Calculated properties

silicon tantalum aluminum oxynitride glass (Si0.73Ta0.14Al0.13O1.29N0.477) was studied in r2SCAN meta-GGA (remark: a learned potential made the glass), where its formation energy equals -2.332 eV atom⁻¹.
glassy germanium-antimony-tellurium (23 at.% Ge, 17 at.% Sb and 60 at.% Te) was studied in HSE06 hybrid DFT (remark: a learned potential made the glass), where its computed band gap Eg excluding band-tail states equals 1.211 eV.
Within HSE06 hybrid DFT, Si0.8Sc0.2O1.9 glass (remark: a learned potential made the glass) is found to have a computed band gap including tail states of 5.794 eV.
Within r²SCAN+rVV10, Hf0.8Ta0.15La0.05O2.05 glass (remark: a learned potential made the glass; this method failed its lab check; its conductivities tend to be low) is found to have an Allen-Feldman thermal conductivity at 300 K of 0.817 W m⁻¹ K⁻¹ and a 300 K thermal diffusivity of 0.328 mm²/s.